DFT results

formula & system & theory & result \\
\hline
isolated neutral Zr–Au atom pair & lowest electronic state found, positive if the Au end is positive & scalar-relativistic r²SCAN & dipole moment (1.4 Å apart) -1.62 D; dipole moment (1.5 Å apart) -1.96 D; dipole moment (1.6 Å apart) -2.25 D; dipole moment (1.8 Å apart) -2.04 D; dipole moment (2 Å apart) -1.48 D; dipole moment (2.2 Å apart) -1.51 D \\
isolated neutral Y–I atom pair & lowest electronic state found, positive if the I end is positive & scalar-relativistic r²SCAN & dipole moment (2.4 Å apart) -1.51 D \\
gaseous SeI2 & - & PBE0-D3(BJ) & dipole moment 0.10 D; HOMO energy -6.62 eV; calculated HOMO-LUMO gap 3.31 eV; zero-point energy 3.5 kJ/mol; standard entropy at 298 K 331 J/(mol K); harmonic wavenumber of the strongest infrared band 254 cm-1 \\
gaseous Mn(CO) & name: carbonylmanganese & ωB97M-V without VV10//ωB97X-D3(BJ) & dipole moment 0.11 D \\